Calculated properties

Calculations on S substituting for P in ZnGeP2 [P-4m2] (1 in 16) with DFT (LDA) yield an energy of substitution of -0.18 eV.
With DFT-PBE, we obtain for scandium oxide (Sc2O3) [R-3c] a theoretical Eg of 4.18 eV. Experimentally, Sc2O3 (bixbyite, Ia-3) has a band gap of 6.3 eV.
Calculations on the (001) surface of CoAl6 [Immm] (9.8 Å film) with DFT-PBE yield a mean NN distance of 2.634 Å, a vertical distance between the film's topmost and bottommost nuclei of 8.218 Å and a shortest interatomic contact of 2.490 Å.
Calculations on the ordered Mg0.25Cd0.5Zn0.25Te(010) surface [Cm] (11.5 Å film) with PBE+U (remark: doubtful: it includes the strain energy of another functional's geometry) yield a surface energy per unit area of 0.23 J/m^2.
Calculations on As substituting for O (site 3 of 3) in Ta2O5 [Cmmm] (1 in 20) with MACE-MPA-0 (machine-learned potential) yield an energy of substitution of 6.88 eV.
With hybrid DFT (HSE06), we obtain for ordered InSe0.5S0.5 [P3m1] a theoretical Eg of 1.32 eV.
With HSE06@PBE, we obtain for a 2D sheet of In2PBr [Pmn21] (1 layer) a theoretical Eg of 0.63 eV.
Calculations on the (10-10) surface of wurtzite SiGe [P63mc] (6.8 Å film, hydrogen-capped) with DFT (r2SCAN) yield a theoretical lowest direct bandgap of 1.300 eV.
With DFT (r2SCAN), we obtain for the cubic strontium fluoride(110) surface [Fm-3m] (16.3 Å film) a surface energy per unit area of 0.65 J/m^2. Experimentally, SrF2 (fluorite, Fm-3m) has a surface energy of 0.42 J/m² (controlled cleavage).
Calculations on the L12 TaCo3(111) surface [Pm-3m] (10.4 Å film) with DFT-PBEsol yield a surface energy per unit area of 3.11 J/m^2.
Calculations on a neutral vacant S site (site 2 of 4) in ordered Hf0.75Zr0.25S2 [P-3m1] (36-atom cell) with rVV10 (remark: doubtful: the moment doesn't fit the electron count, so bands are partly filled on this k-mesh) yield a net spin magnetic moment per cell of 1.533 μ_B and a highest spin moment of any atom of 0.203 μ_B.
With DFT-PBE, we obtain for the (100) surface of TiVGeSi3 [C2] (4.2 Å film) a density of electronic states g(E) within roughly 0.2 eV on either side of the Fermi level of 0.608 states/eV per atom.
Calculations on the TiMoRe2(110) surface [Fm-3m] (8.8 Å film) with PET-OMat-S (machine-learned potential) yield a surface energy per unit area of 2.92 J/m^2.
With PBE+D4, we obtain for a N dopant on a P site (next to 4 Ga) in InGa2P2As [P3m1] (1 in 8) an energy of substitution of 1.42 eV.
Calculations on Ti3NbCN3 [R3m] with MACE-MPA-0 (machine-learned potential) yield a formation energy from the elements of -1.42 eV atom⁻¹.
With DFT-PBE, we obtain for CrSi2-type HfSn2 a density of electronic states g(E) within roughly 0.4 eV on either side of the Fermi level of 0.421 states/eV per atom.
With SCAN, we obtain for ordered MoS0.5Se1.5 [P3m1] (under -1% of biaxial strain in the (0001) plane) a theoretical largest energy gap near the Fermi level of 0.813 eV and a theoretical electronic gap between occupied and empty levels of 0.813 eV.
With DFT (LDA), we obtain for the (11-20) surface of InGaAsP [P3m1] (8.3 Å film) an EA of 4.23 eV.
With DFT-PBE, we obtain for the Sr3CrN3(0001) surface [P63/m] (5.3 Å film) (remark: doubtful) an EA of 1.90 eV.
With hybrid DFT (HSE06), we obtain for the (100) surface of Mg6SiGe2 [Immm] (9.1 Å film) an ionization potential (IP) of 4.06 eV.
With PBE+D3(BJ)+SOC, we obtain for a 2D sheet of copper(I) iodide (CuI) [P3m1] (3 layers) a hole effective mass (harmonic mean over directions) of 0.400 m_0.
With DFT-PBEsol, we obtain for a Sn dopant on an In site in ordered Zn0.5Cd0.5In2O4 [I-4m2] (1 in 8) (remark: doubtful) an energy of substitution of 0.13 eV.
Calculations on a neutral vacant S site in a sheet of ordered In0.5Ga0.5S0.5Se0.5 (36-atom cell) with DFT (r2SCAN) yield a theoretical largest energy gap near the Fermi level of 1.294 eV and a theoretical electronic gap between occupied and empty levels of 1.294 eV.
With DFT (LDA), we obtain for a 2D sheet of ordered In0.5Ga0.5Se0.5Te0.5 [P3m1] (1 layer) a theoretical lowest direct bandgap of 1.785 eV.